Simulation summary

Formula	System	Theory	Result
pair of Mg and Hf atoms, each substituting for Al, at the 180° domain wall on the (21-30) plane of wurtzite AlN	an IDB* with a kink every 2½ cells, whose step moves those kinks, charge 0, defect at (0.333, 0.667, 0) and (-0.333, 0.333, -0.5) of the non-polar parent's cell, one defect per 82 Å² of wall	r²SCAN+rVV10	shortest bond of Mg (at its best place at the wall) 2.01 Å; Bader charge of Mg (at its best place at the wall) 1.69 e; shortest bond of Hf (at its best place at the wall) 2.00 Å; Bader charge of Hf (at its best place at the wall) 2.34 e; shortest bond of Mg (in its preferred domain) 2.01 Å; Bader charge of Mg (in its preferred domain) 1.69 e
Mg in place of Hf at the 180° domain wall on (010) in polar orthorhombic (Pca21) HfO2	with the tetragonal pattern reversed and the polar layers in register, which is locally Pbca, charge -2, defect at (0, 0, 0) of the non-polar parent's cell, one defect per 53 Å² of wall	r²SCAN+rVV10	shortest bond of Mg (at its best place at the wall) 2.05 Å; Bader charge of Mg (at its best place at the wall) 1.78 e; shortest bond of Mg (in its preferred domain) 2.04 Å; Bader charge of Mg (in its preferred domain) 1.78 e
Mg in place of Al paired with a vacancy of N at the 180° domain wall on (10-10) in wurtzite AlN	the zigzag inversion boundary IDB*, charge +2, defect at (0.333, 0.667, 0) and (0.333, 0.667, -0.5) of the non-polar parent's cell, one defect per 93 Å² of wall	r²SCAN+rVV10	shortest bond of Mg (at its best place at the wall) 1.99 Å; Bader charge of Mg (at its best place at the wall) 1.70 e; shortest bond of Mg (in its preferred domain) 2.01 Å; Bader charge of Mg (in its preferred domain) 1.70 e
co-substituted Mg_Ga–O_N pair at the 180° (21-30) DW in wurtzite-phase GaN	an IDB* with a kink every 2½ cells, whose step moves those kinks, charge 0, defect at (0.333, 0.667, 0) and (-0.333, 0.333, 0) of the non-polar parent's cell, one defect per 87 Å² of wall	r²SCAN+rVV10	shortest bond of Mg (at its best place at the wall) 2.00 Å; Bader charge of Mg (at its best place at the wall) 1.70 e; shortest bond of O (at its best place at the wall) 1.92 Å; Bader charge of O (at its best place at the wall) -1.42 e; shortest bond of Mg (in its preferred domain) 2.01 Å; Bader charge of Mg (in its preferred domain) 1.70 e